Calculated properties

According to GGA-PBEsol, AgInS2O8 (space group C2/m) has a mean electron mass of 0.50 m_e. At the r²SCAN level, Cu3AlGa2S6 (space group C2/m) (remark: doubtful) shows a mean electron mass of 0.33 m_e. According to DFT-LDA, ordered MgS0.75Te0.25 (space group R3m) has a mean electron mass of 0.21 m_e. At the GGA-PBEsol level, RbLiZnO2 (space group P3m1) shows a mean electron mass of 0.28 m_e. At the r²SCAN level, RbNa2P (space group Fm-3m) shows a mean electron mass of 0.16 m_e. At the r²SCAN level, Sb2SO6 (space group C2/c) shows a mean electron mass of 1.13 m_e. According to r²SCAN, Tl2SnPbTe3 (space group Cm) has a mean electron mass of 0.17 m_e. At the HLE17 level, GaZn2SbSO5 (space group P1) shows a mean electron mass of 0.23 m_e. At the GGA-PBEsol level, Ga5AlAs6 (space group C222) shows a mean electron mass of 0.04 m_e. At the vdW-DF2 level, Li2CS3 (space group P21/m) (remark: doubtful) shows a mean electron mass of 1.30 m_e. At the GGA-PBEsol level, SrInP (space group P3m1) shows a mean electron mass of 0.28 m_e. At the rVV10 level, InGa5Te3Se3 (space group Cm) shows a mean electron mass of 0.11 m_e. At the r2SCAN+D3(BJ) level, Tl4H4TeSe3 (space group P1) shows a mean electron mass of 0.24 m_e. According to GGA-PBEsol, Ba2TiOS3 (space group Immm) has a mean electron mass of 0.88 m_e. According to BEEF-vdW, Rb2SBr4I2 (space group C2/m) (remark: doubtful) has a mean electron mass of 0.37 m_e. According to GGA-PBEsol, KClF2 (space group P63/mmc) has a mean electron mass of 1.27 m_e.